DFT results

Task: estimate the hybrid DFT (HSE06) result for the (100) surface of Na₂MgSnSe₄ (I4̄, tetragonal) (thickness t = 6.9 Å).
Answer: theoretical E_g 2.71 eV

Task: estimate the DFT (PBEsol) result for the (100) surface of TiBi₂ (Fddd, orthorhombic) (thickness t = 8.6 Å).
Answer: theoretical E_g 0.00 eV

Task: estimate the TASK result for K₃ReH₆ (Fm3̄m, cubic).
Answer: theoretical E_g 0.00 eV

Q: What does SCAN+rVV10 give for the (001) surface of ordered Si₀.₅Sn₀.₅ (I2₁3, cubic) (H-terminated 14.3 Å slab)?
A: The theoretical E_g is 0.00 eV.

Task: estimate the DFT-LDA result for a (11-20) film of KIrF6 (about 8 Å thick (on the ordered crystal's own axes)).
Answer: theoretical E_g 0.00 eV

Q: What does DD-RSH-CAM give for Mg₁₀SeSTe₈ (C222, orthorhombic)?
A: The theoretical E_g is 3.53 eV.

Experiment gives bulk TiIr (phase not stated) a band gap of 0 eV (a metal, no gap).
Task: estimate the DFT (PBEsol) result for the (010) surface of TiIr (Cmcm, orthorhombic) (thickness t = 4.1 Å).
Answer: theoretical E_g 0.00 eV

Q: What does DFT (r2SCAN) give for the (110) surface of WPt4 (I4/m) (13.2 Å film)?
A: The theoretical E_g is 0.00 eV.

Q: What does sX-LDA give for CdSn4Se5 (I4/m) (remark: doubtful: the cell's symmetry or starting geometry may have kept it from a lower structure)?
A: The theoretical E_g is 0.24 eV.

Q: What does DFT (PBEsol) give for KBa₂BiO (C2/m, monoclinic) (remark: doubtful: the gap is so narrow that the bands may be crossed or inverted)?
A: The theoretical E_g is 0.12 eV.

Task: estimate the HISS+SOC result for CdAt₂ (Fdd2, orthorhombic).
Answer: theoretical E_g 1.50 eV

When Al0.5In0.5N (alloy, wurtzite, P63mc) is measured, the optical gap is 2.56 eV (film, sputtered on sapphire, degenerate n-type 10^20-10^21 cm-3, Burstein-Moss shifted).
Task: estimate the DFT (r2SCAN) result for ordered Al₀.₅In₀.₅N (Cm, monoclinic).
Answer: theoretical E_g 1.03 eV

Q: What does hybrid DFT (HSE06) give for the (0001) surface of Ti₄Al₃ (P6₃/m, hexagonal) (thickness t = 6.7 Å)?
A: The theoretical E_g is 0.00 eV.

In the lab, bulk LaRhP (I41md) shows a band gap of 0 eV (a metal, no gap).
Task: estimate the HSEsol+SOC result for the (110) surface of LaRhP (I4₁md, tetragonal) (thickness t = 7.2 Å).
Answer: theoretical E_g 0.00 eV

Task: estimate the DFT-LDA result for BaCuGa₃ (I4mm, tetragonal).
Answer: theoretical E_g 0.00 eV

Q: What does DFT (PBEsol) give for the (100) surface of FePtNi2 (I4/mmm) (7.3 Å film)?
A: The theoretical E_g is 0.00 eV.